Simulation summary

CCSD(T) (Psi4, basis: cc-pV(T+d)Z) gives the Al(SiH3) + H3Si–Cl insertion reaction a binding energy Eb of the complex of 9.55 kJ/mol. r2SCAN (VASP, unrelaxed) gives substitutional As on Ge site 3 of plane 4, with 1 Ge and 3 Si nearest neighbors, in sample 2 of an amorphous Ti0.50(Si,Ge)0.50 contact to Si0.5Ge0.5 a segregation energy E_seg from the bulk of -0.3 eV and an electron barrier height shift of -0.415 eV. a tunnelling model on HSE06 + spin-orbit coupling predicts that the S dopant occupying Si site 8 in the amorphous Ti0.50Si0.50 contact film on Si (wide sample 9, neighboring atoms: 5 Ti and 3 Si) has a common logarithm of the specific contact resistance ρc in Ω·cm² of -8.98. HSE06 (VASP, on relaxed structures, force limit: 0.02, mesh: 3, test path: True) predicts that the Ga jump along Si⁰–Si³⁺–O at Si(001)/SiO2 with interface roughness (entry 2, d_Si–Si = 2.27 Å, θ_Si–O–Si = 124°, q = +1) has a migration barrier of 4.09 eV. r2SCAN gives the N-doped Mo Σ3(110) twist GB (interstitial site 2) a segregation energy per defect of -1.37 eV and an excess volume of 0.272 Å. HSE06 (VASP, unrelaxed) predicts that As for Si in plane 1 (site 1, with 4 Si as neighbours) at a contact of amorphous Pt0.50Si0.50 on Si, sample 1 has a segregation energy E_seg from the bulk of -0.82 eV and an electron barrier height shift of -0.425 eV. r2SCAN (our DFT code, on VASP's structure) predicts that the boron impurity occupying silicon site 1 in plane 5, surrounded by 4 Si, at an amorphous Ti0.50Si0.50 contact on silicon (sample 5) has a segregation energy E_seg from the bulk of -0.6 eV and an electron barrier height shift of 0.860 eV. HSE06 (VASP, on a learned potential's structure, coarse mesh) gives a Σ3(112) grain boundary in Mo with O in hole 2 a segregation energy per defect of -1.97 eV and a γGB of -1.73 J/m^2.